Simulation summary

Within HSE06 on r2SCAN geometries, an O atom (bonded to 1 Ga and 3 Zn; 3.85 Å from the defect) at interstitial H (charge +1; as a hydroxyl; nearest metals Zn at 2.6 Å, In at 2.6 Å, In at 2.7 Å, Zn at 2.9 Å and Zn at 3.1 Å) in amorphous InGaZnO4 of low density (5.24 g/cm³) (remark: such values missed their lab check; a learned potential made the glass) is found to have a ¹⁷O C_Q of 2.41 MHz.